First-principles data

[rev-vdW-DF2] gupeiite (triiron silicide): net magnetization = 1.2 μ_B/atom; vs measured: saturation moment per atom = 1.15 μB (D0_3, polycrystal, 300 K, MPMS magnetometry)